Computed values

At the MACE-MPA-0 (machine-learned potential) level, a cobalt-for-iridium substitution in GaNiIr2 in Fm-3m (1 out of 16) shows a substitution energy of 0.10 eV.